Calculations on InNi₂Sc₄Si₄ (C2/m) with anisotropic Eliashberg theory in PBEsol yield a Tc obtained by solving the anisotropic Eliashberg equations of 0.0 K.
Calculations on ZrHf₂N (P6₃/mmc) with anisotropic Eliashberg theory in PBEsol yield a Tc obtained by solving the anisotropic Eliashberg equations of 16.3 K.
Calculations on V₅C₂ (P1̄) with anisotropic Eliashberg theory in PBEsol yield a Tc obtained by solving the anisotropic Eliashberg equations of 0.2 K.
With anisotropic Eliashberg theory in PBEsol, we obtain for PdNiSi₂ (P2₁/m) a Tc obtained by solving the anisotropic Eliashberg equations of 0.0 K.
Calculations on C54 TiGe2 (Fddd) with anisotropic Eliashberg theory in PBEsol yield a Tc obtained by solving the anisotropic Eliashberg equations of 0.0 K.
With anisotropic Eliashberg theory in PBEsol, we obtain for Y6Al2N (Fm-3m) a Tc obtained by solving the anisotropic Eliashberg equations of 0.6 K.
With anisotropic Eliashberg theory in PBEsol, we obtain for NiTh₂C₂ (I4/mmm) a Tc obtained by solving the anisotropic Eliashberg equations of 0.0 K.
Calculations on SnVTiC (P6₃mc) with anisotropic Eliashberg theory in PBEsol yield a Tc obtained by solving the anisotropic Eliashberg equations of 1.1 K.
With anisotropic Eliashberg theory in PBEsol, we obtain for AlTi₃ (P6₃/mmc) a Tc obtained by solving the anisotropic Eliashberg equations of 0.0 K.
With anisotropic Eliashberg theory in PBEsol, we obtain for RuNb₈ (I4/mmm) a Tc obtained by solving the anisotropic Eliashberg equations of 3.2 K.
With anisotropic Eliashberg theory in PBEsol, we obtain for La₄Pb₂Cl₃ (P3̄m1) a Tc obtained by solving the anisotropic Eliashberg equations of 0.2 K.
With anisotropic Eliashberg theory in PBEsol, we obtain for Cu₄PdTb (F4̄3m) a Tc obtained by solving the anisotropic Eliashberg equations of 0.0 K.
With anisotropic Eliashberg theory in PBEsol, we obtain for ordered Hf₀.₅Zr₀.₅CuGa (P6̄m2) a Tc obtained by solving the anisotropic Eliashberg equations of 0.0 K.
Calculations on AsTe₂Se₆ (C2/m) with anisotropic Eliashberg theory in PBEsol yield a Tc obtained by solving the anisotropic Eliashberg equations of 1.3 K.
With anisotropic Eliashberg theory in PBEsol, we obtain for Co₂KP₂ (I4/mmm) a Tc obtained by solving the anisotropic Eliashberg equations of 0.0 K.
Calculations on rock-salt HfN (Fm3̄m) with anisotropic Eliashberg theory in PBEsol yield a Tc obtained by solving the anisotropic Eliashberg equations of 7.7 K. Experimentally, it has a superconducting temperature of 6.2 K.